Formula; Space group; Method; Remark; net spin moment [μB per atom]
ordered AlSb0.125As0.875; F-43m; r2SCAN; -; 0.0
ordered Sn0.5Si0.5; F-43m; r2SCAN; -; 0.0
Fe5Ir3; Cmmm; r2SCAN; -; 2.3
Y6Tl2C; Fm-3m; r2SCAN; the magnetic order is undecided; 0.1
YRh2; Fd-3m; r2SCAN; -; 0.0
NbVInC; P-3m1; r2SCAN; the magnetic order is undecided; 0.0
Ni5B2; C2/c; r2SCAN; -; 0.0
CaCdSe2; P-4m2; r²SCAN+rVV10; -; 0.0
ordered Mg0.25Hg0.5Cd0.25Te; I-42m; r²SCAN+rVV10; -; 0.0
NaBaSbS3; P21/c; r2SCAN; -; 0.0
B2AsP; I-42d; HSE06+D3; -; 0.0
Sc6As5Te; P63/mmc; r2SCAN; -; 0.0
CaLaGa3S7; P21; r²SCAN+rVV10; -; 0.0
K2ZrSe3; Cmc21; r2SCAN; -; 0.0
zinc-blende GeSi; F-43m; r²SCAN+rVV10; -; 0.0
Ga4SnSb2Te; I-42m; HSE06; -; 0.0